cubic Ca(110) deposited on cubic YPtSb(110); r²SCAN+rVV10 with HSE06 band edges (remark: this method failed a lab check: a barrier's change between two metals on one substrate); φBn 0.64 eV; φBp 0.00 eV
interface between V2AlC and H-terminated diamond(001); r²SCAN with HSE06 band edges (remark: this method failed its lab check); φBn 4.87 eV; φBp 0.43 eV